amorphous InGaZnO4 (cooled at 3 K/ps), O atom (neighbours Ga at 1.85 Å (which has 4 O), In at 2.09 Å (6 O), In at 2.20 Å (6 O)), defect-free, quenched sample 4, 1 eV broadening, energy scale calibrated to ZnO's measured peak / r²SCAN with half a core hole (remark: such values missed their lab check; a learned potential made the glass) / O K-edge XANES peak energy (peak 5 of 5) 545.7 eV
a-InGaO (In:Ga = 3:1), O atom (neighbours In at 2.01 Å (which has 4 O), In at 2.08 Å (6 O), In at 2.11 Å (5 O)), pristine structure from quench run 2, 1 eV line broadening, absolute energy scale set by the measured peak of ZnO / LAK with a full core hole on r²SCAN geometries (remark: such values missed their lab check; a learned potential made the glass) / O K-edge XANES peak energy (peak 5 of 5) 545.8 eV
amorphous In-Zn oxide (In:Zn = 1:1), O atom (neighbours Zn at 1.98 Å (which has 4 O), Zn at 2.00 Å (4 O), Zn at 2.06 Å (4 O), In at 2.17 Å (5 O); 2.73 Å from the defect) at an O vacancy (charge 0; the missing O was bonded to 3 In; nearest metals In at 1.8 Å, In at 1.9 Å, In at 2.7 Å, Zn at 3.0 Å and Zn at 3.3 Å), 1 eV broadening, energy scale calibrated to ZnO's measured peak / r²SCAN with a full core hole (remark: such values missed their lab check; a learned potential made the glass) / O K-edge XANES peak energy (peak 5 of 5) 547.0 eV